Simulation summary

rhombohedral InB4N4P (No. 160) / LDA (remark: doubtful: it includes the strain energy of another functional's geometry) / ΔEf -0.49 eV/atom
tetragonal MgCdSSe (No. 123) / HSE06 / ΔEf -1.02 eV/atom